First-principles data

- TiCo4Si3 (I4/mmm), pressurized to 9 GPa: PBEsol density of electronic states g(E) within roughly 0.2 eV on either side of the Fermi level 0.575 states/eV per atom, spin polarization P close to the Fermi level 16.42 %, maximum local spin moment 0.372 μ_B
- Ag4Cu3Al (I4/mmm): PBEsol formation energy per atom 0.0 eV/atom